{"compound": "A15 Nb3Ge", "space_group": "Pm-3n", "system": "dilute Fe solute", "method": "r2SCAN", "ΔH_sol(Fe) [eV]": -0.18, "enthalpy of dissolution per Fe atom at saturation [eV]": -0.12, "change in crystal volume on incorporating a single iron impurity [Å³]": -1.9}
{"compound": "HfN5Ti5", "space_group": "C2/m, #12", "system": "dilute Fe dopant", "method": "r2SCAN", "ΔH_sol(Fe) [eV]": 2.00, "enthalpy of dissolution per Fe atom at saturation [eV]": 2.16, "change in crystal volume on incorporating a single iron impurity [Å³]": -1.0}
{"compound": "NbRh3", "space_group": "Pm-3m, #221", "system": "dilute Fe dopant", "method": "r2SCAN", "ΔH_sol(Fe) [eV]": -0.35, "enthalpy of dissolution per Fe atom at saturation [eV]": 0.08, "change in crystal volume on incorporating a single iron impurity [Å³]": -3.2}
{"compound": "HfTiC2", "space_group": "R-3m", "system": "dilute Fe solute", "method": "r2SCAN", "ΔH_sol(Fe) [eV]": 2.20, "enthalpy of dissolution per Fe atom at saturation [eV]": 2.20, "change in crystal volume on incorporating a single iron impurity [Å³]": -3.0}